Computed values

| Crystal | Space group | Case | Method | Result | measured |
|---|---|---|---|---|---|
| SnAlMn | I4mm, no. 107 | - | DFT-PBEsol | length of lattice vector a 3.230 Å; cell length c 8.666 Å; volumetric mass density 7.369 g/cm³; average nearest-neighbor distance ⟨dNN⟩ 2.599 Å | - |
| ordered In0.5Ga0.5N | P-4m2, no. 115 | - | DFT (r2SCAN) | length of lattice vector a 3.345 Å; cell length c 4.798 Å; volumetric mass density 6.575 g/cm³; average nearest-neighbor distance ⟨dNN⟩ 2.020 Å; min. N–1NN distance 1.978 Å; largest N–ligand distance in the first coordination shell 2.145 Å | - |
| Ag2PdBa | R-3m, no. 166 | - | DFT (r2SCAN) | length of lattice vector a 4.683 Å; cell length c 16.45 Å; volumetric mass density 7.327 g/cm³; average nearest-neighbor distance ⟨dNN⟩ 2.867 Å | - |
| AgCu3Ba2O4 | C2/m, no. 12 | -2% uniaxial strain parallel to [010] | DFT (r2SCAN) | length of lattice vector a 11.62 Å; cell length b 5.561 Å; cell length c 5.898 Å; volumetric mass density 6.278 g/cm³; average nearest-neighbor distance ⟨dNN⟩ 2.003 Å; min. Ag–1NN distance 2.101 Å | - |
| KSbTe2 | R3m | - | DFT (r2SCAN) | length of lattice vector a 4.466 Å; cell length c 25.06 Å; volumetric mass density 4.788 g/cm³; average nearest-neighbor distance ⟨dNN⟩ 3.213 Å | - |
| Nb2CN | Cmc21, no. 36 | - | DFT (r2SCAN) | length of lattice vector a 5.723 Å; cell length b 6.003 Å; cell length c 5.206 Å; volumetric mass density 7.866 g/cm³; average nearest-neighbor distance ⟨dNN⟩ 2.238 Å | - |
| aluminum monoxycarbide | R-3m, no. 166 | +1.5% (10-10) biaxial strain | DFT (r2SCAN) | length of lattice vector a 3.055 Å; cell length c 29.65 Å; volumetric mass density 3.370 g/cm³; average nearest-neighbor distance ⟨dNN⟩ 1.958 Å; min. Al–1NN distance 1.915 Å; largest Al–ligand distance in the first coordination shell 2.224 Å | unstrained Al2CO (wurtzite type, P63mc): density 3.09 g/cm³ (X-ray density, x-ray diffraction) |
| AlB5N6 | P3m1, no. 156 | +2.25% (0001) biaxial strain | DFT (r2SCAN) | length of lattice vector a 2.704 Å; cell length c 13.10 Å; volumetric mass density 3.305 g/cm³; average nearest-neighbor distance ⟨dNN⟩ 1.577 Å; min. N–1NN distance 1.527 Å; largest N–ligand distance in the first coordination shell 1.651 Å | - |
| scandium(III) selenide | Immm, no. 71 | -0.5% uniaxial strain parallel to [010] | DFT (r2SCAN) | length of lattice vector a 3.833 Å; cell length b 5.368 Å; cell length c 11.92 Å; volumetric mass density 4.426 g/cm³; average nearest-neighbor distance ⟨dNN⟩ 2.693 Å; min. Sc–1NN distance 2.689 Å | unstrained Sc2Se3 (Sc2S3 type, orthorhombic, Fddd): density 4.55 g/cm³ (298 K) |
| Al4N3P | P-43m, no. 215 | at 4 GPa | DFT (r2SCAN) | length of lattice vector a 4.614 Å; volumetric mass density 3.059 g/cm³; average nearest-neighbor distance ⟨dNN⟩ 1.974 Å; min. Al–1NN distance 1.945 Å; largest Al–ligand distance in the first coordination shell 2.178 Å; volume change -2.312 % | - |
| CsClF2 | R-3m | - | DFT (r2SCAN) | length of lattice vector a 5.018 Å; cell length c 16.27 Å; volumetric mass density 2.896 g/cm³; average nearest-neighbor distance ⟨dNN⟩ 2.155 Å | - |
| Sn2HfTe6 | R-3, no. 148 | at 2 GPa | r2SCAN+D3(BJ) | length of lattice vector a 7.143 Å; cell length c 18.50 Å; volumetric mass density 7.200 g/cm³; average nearest-neighbor distance ⟨dNN⟩ 2.884 Å; average Te-site bond length (3 nearest neighbors) 2.925 Å | - |